Calculated properties

Within r²SCAN, a Ga atom (bonded to 4 O; 2.77 Å from the defect) at interstitial H (charge +1; as a hydroxyl; nearest metals Zn at 2.4 Å, Ga at 2.4 Å, In at 2.4 Å, Ga at 2.8 Å and In at 2.8 Å) in amorphous In-Ga-Zn oxide (In:Ga:Zn = 1:2:1) (remark: such values missed their lab check; a learned potential made the glass) is found to have a ⁷¹Ga NMR quadrupolar coupling parameter C_Q of -11.8 MHz and an EFG asymmetry parameter η of 0.22.

A Ga atom (bonded to 4 O at 1.81 to 1.89 Å) (the lower in coupling of 2 such) in amorphous InGaZnO4 of low density (5.24 g/cm³) (defect-free, quenched sample 2) was studied in r²SCAN (remark: such values missed their lab check; a learned potential made the glass), where its ⁷¹Ga NMR quadrupolar coupling parameter C_Q equals -9.0 MHz and its EFG asymmetry parameter η equals 0.89.

Within LAK on r2SCAN geometries, a Ga atom (bonded to 5 O; 3.84 Å from the defect) at interstitial H (charge +1; as a hydroxyl; nearest metals Ga at 2.5 Å, Ga at 2.5 Å, Zn at 2.5 Å, Zn at 2.5 Å and Ga at 2.6 Å) in a-GaZnO (Ga:Zn = 5:1) (remark: such values missed their lab check; a learned potential made the glass; includes a lasting rearrangement of the glass) is found to have a ⁷¹Ga NMR quadrupolar coupling parameter C_Q of 20.4 MHz.

Within r²SCAN, a Ga atom (bonded to 4 O at 1.85 to 1.90 Å) in amorphous 1:1:4 indium-gallium-zinc oxide (quenched sample no. 2, free of defects) (remark: such values missed their lab check; a learned potential made the glass) is found to have a ⁷¹Ga NMR quadrupolar coupling parameter C_Q of 20.7 MHz and an EFG asymmetry parameter η of 0.57.

A Ga atom (bonded to 4 O; to 5 O without the defect; 2.25 Å from the defect) at an O vacancy (charge +2; the missing O was bonded to 3 Ga; nearest metals Ga at 2.2 Å, Ga at 2.4 Å, Ga at 2.7 Å, Ga at 3.4 Å and Ga at 3.5 Å) in Ga2O3 (amorphous) was studied in LAK on r2SCAN geometries (remark: such values missed their lab check; a learned potential made the glass), where its ⁷¹Ga NMR quadrupolar coupling parameter C_Q equals -22.1 MHz.

Within r²SCAN, a Ga atom (bonded to 4 O at 1.81 to 1.88 Å) in a-InGaO (In:Ga = 1:1) (quenched sample no. 4, free of defects) (remark: such values missed their lab check; a learned potential made the glass) is found to have a ⁷¹Ga NMR quadrupolar coupling parameter C_Q of 22.8 MHz and an EFG asymmetry parameter η of 0.53.

A Ga atom (bonded to 5 O; 3.11 Å from the defect) at an O vacancy holding one H (charge +1; as H on metal; the missing O was bonded to 3 Ga; nearest metals Ga at 1.7 Å, Ga at 1.9 Å, Ga at 2.0 Å, Zn at 3.5 Å and Zn at 3.5 Å) in amorphous 1:3:2 indium-gallium-zinc oxide was studied in HSE06 on r2SCAN geometries (remark: such values missed their lab check; a learned potential made the glass), where its ⁷¹Ga NMR quadrupolar coupling parameter C_Q equals 32.4 MHz.

Within r²SCAN, a Ga atom (bonded to 5 O; 3.52 Å from the defect) at interstitial H (charge -1; as H on metal; nearest metals Ga at 1.8 Å, In at 1.9 Å, In at 2.7 Å, Ga at 2.9 Å and Ga at 3.4 Å) in amorphous In-Ga oxide (In:Ga = 1:2) (remark: such values missed their lab check; a learned potential made the glass; usually not the lowest form at this charge) is found to have a ⁷¹Ga NMR quadrupolar coupling parameter C_Q of 23.7 MHz and an EFG asymmetry parameter η of 0.27.

Within r²SCAN, a Ga atom (with a share of the trapped electrons; neighbours O at 1.88, 1.95 and 1.98 Å; nearest metal In at 2.60 Å; 2.37 Å from the defect) at interstitial H (charge -1; as a hydroxyl; nearest metals Ga at 2.4 Å, In at 2.7 Å, In at 2.8 Å, In at 2.8 Å and In at 3.2 Å) in amorphous In-Ga oxide (In:Ga = 2:1) (remark: such values missed their lab check; a learned potential made the glass; it may ionize in a larger cell; metals trap two of the electrons, and in HSE06 such forms are almost never as stable as charge +1) is found to have a ⁷¹Ga NMR quadrupolar coupling parameter C_Q of -18.9 MHz and an EFG asymmetry parameter η of 0.46.

Within r²SCAN, a Ga atom (bonded to 4 O; 2.40 Å from the defect) at interstitial H (charge -1; as H on metal; nearest metals Zn at 1.6 Å, Ga at 2.4 Å, Zn at 2.8 Å, Zn at 2.9 Å and Zn at 3.0 Å) in amorphous 1:3:6 indium-gallium-zinc oxide (remark: such values missed their lab check; a learned potential made the glass; usually not the lowest form at this charge; the sign means little, as η is near 1) is found to have a ⁷¹Ga NMR quadrupolar coupling parameter C_Q of -17.8 MHz and an EFG asymmetry parameter η of 0.91.

Within r2SCAN with semicore states, a Ga atom (bonded to 5 O at 1.90 to 1.99 Å) in amorphous 2:1:1 indium-gallium-zinc oxide (quenched sample no. 2, free of defects) (remark: such values missed their lab check; a learned potential made the glass) is found to have a ⁷¹Ga NMR quadrupolar coupling parameter C_Q of 12.0 MHz.

Within LAK on r2SCAN geometries, a Ga atom (bonded to 4 O; 3.84 Å from the defect) at interstitial H (charge -1; as H on metal; nearest metals Zn at 1.7 Å, Zn at 1.7 Å, Zn at 1.8 Å, In at 2.9 Å and Zn at 3.3 Å) in amorphous 5:1:6 indium-gallium-zinc oxide (remark: such values missed their lab check; a learned potential made the glass; usually not the lowest form at this charge; includes a lasting rearrangement of the glass) is found to have a ⁷¹Ga NMR quadrupolar coupling parameter C_Q of 8.5 MHz.

A Ga atom (bonded to 4 O; 3.44 Å from the defect) at an O vacancy holding one H (charge -1; as H on metal; the missing O was bonded to 2 Ga and 2 Zn; nearest metals Ga at 1.8 Å, Zn at 2.6 Å, Zn at 2.8 Å, Zn at 3.3 Å and Zn at 3.4 Å) in a-GaZnO (Ga:Zn = 1:2) was studied in LAK on r2SCAN geometries (remark: such values missed their lab check; a learned potential made the glass; metals trap two of the electrons, and in HSE06 such forms are almost never as stable as charge +1; includes a lasting rearrangement of the glass), where its ⁷¹Ga NMR quadrupolar coupling parameter C_Q equals 28.5 MHz.

A Ga atom (neighbours O at 1.81, 1.86 and 1.88 Å; H at 1.60 Å; nearest metal Zn at 3.06 Å; 1.6 Å from the defect) at an O vacancy holding one H (charge +1; as H on metal; the missing O was bonded to 2 In, 1 Ga and 1 Zn; nearest metals Ga at 1.8 Å, In at 2.1 Å, Zn at 2.5 Å, In at 2.5 Å and In at 3.6 Å) in amorphous 2:3:1 indium-gallium-zinc oxide was studied in LAK on r2SCAN geometries (remark: such values missed their lab check; a learned potential made the glass), where its ⁷¹Ga NMR quadrupolar coupling parameter C_Q equals -13.7 MHz and its EFG asymmetry parameter η equals 0.86.

Within r2SCAN with semicore states, a Ga atom (bonded to 5 O at 1.84 to 2.10 Å) in a-InGaO (In:Ga = 1:5) (quenched sample no. 1, free of defects) (remark: such values missed their lab check; a learned potential made the glass) is found to have a ⁷¹Ga NMR quadrupolar coupling parameter C_Q of -18.4 MHz.

Within LAK on r2SCAN geometries, a Ga atom (bonded to 5 O; 3.90 Å from the defect) at an O vacancy (charge +2; the missing O was bonded to 3 In; nearest metals In at 2.3 Å, In at 2.4 Å, In at 2.5 Å, In at 2.8 Å and Ga at 3.7 Å) in a-InGaO (In:Ga = 3:1) (remark: such values missed their lab check; a learned potential made the glass; the sign means little, as η is near 1) is found to have a ⁷¹Ga NMR quadrupolar coupling parameter C_Q of 28.0 MHz.

Within r²SCAN, a Ga atom (neighbours O at 1.85, 1.91, 1.96, 1.98 and 2.00 Å; nearest metal Zn at 2.95 Å; 2.64 Å from the defect) at interstitial H (charge +1; as a hydroxyl; nearest metals Zn at 2.4 Å, In at 2.5 Å, Ga at 2.6 Å, Ga at 2.9 Å and In at 2.9 Å) in amorphous 3:1:2 indium-gallium-zinc oxide (remark: such values missed their lab check; a learned potential made the glass; includes a lasting rearrangement of the glass; the sign means little, as η is near 1) is found to have a ⁷¹Ga NMR quadrupolar coupling parameter C_Q of 8.3 MHz and an EFG asymmetry parameter η of 1.